DFT results

crystal	space group	method	formation energy [eV per atom]
orthorhombic HgBe$_{3}$S$_{2}$Se$_{2}$	Pmm2	DFT (PBEsol)	-0.70